First-principles data

near-interface V_O–H defect in the m-HfO2(001)/a-SiO2 stack, 0.2 Å from interface 1 in m-HfO2 | TASK (remark: one site in one model; a metastable level in HSE06; the passivant doesn't stay bonded at the defect; the defect moves or rebonds away from this site; includes a wider rearrangement of the stack; its depth differs with its charge; the same calculation in HSE06 missed its lab check) | thermodynamic transition level ε(+2/+1) referenced to the valence band maximum of monoclinic HfO2 2.12 eV